Simulation summary

La2FeIr4Si3 (space group P-4m2); r2SCAN meta-GGA (remark: not the ground state); volume: 17.6 Å³ per atom
Ir₂PtNi (space group Pmm2); GGA-PBEsol; longitudinal speed of sound in a polycrystal: 5.138 km/s; transverse speed of sound in a polycrystal: 2.766 km/s; elastic Debye temperature: 386.3 K
XeF₂ (space group I4/mmm), ε = +1.5% along [001], all other strain components zero; r2SCAN+D3(BJ); theoretical smallest direct gap: 3.240 eV
Ba₄Ir₄Ga₂SiGe (space group I4mm); r2SCAN meta-GGA; formation energy: -0.64 eV per atom
CaPdGa₄ (space group Cmcm); GGA-PBEsol; density of states within about 0.4 eV of the Fermi level: 0.329 states/eV per atom
In₄AlNSb₄ (space group R3m); GGA-PBEsol; density of states within about 0.2 eV of the Fermi level: 0.198 states/eV per atom
ZrTaPt₈ (space group Cmmm); EAM (force field); volume: 16.2 Å³ per atom
Pb₄SSe₂Te (space group F222), (110) plane strained biaxially by +3%, remaining dimensions unchanged; GFN1-xTB (tight binding); energy relative to the unstrained cell: 32.30 meV/atom; mean in-plane stress, positive in tension: 6.061 GPa
Na₆CrFeSi₂C₂O₁₄ (space group Pm), +1.5% shear, axes [010] and [100]; r2SCAN+rVV10 (remark: not the ground state); theoretical band gap: 1.48 eV
C₁₃H₁₆Ru (space group P1̄), P = 8 GPa; rVV10 (remark: without LO-TO splitting); highest zone-center phonon: 3215 cm⁻¹
Ag₂GeSTe₂ (space group Cmc2₁); r2SCAN meta-GGA; theoretical band gap: 0.19 eV
NiNa2Mn2O6 (space group R3); GGA-PBEsol; volume: 10.7 Å³ per atom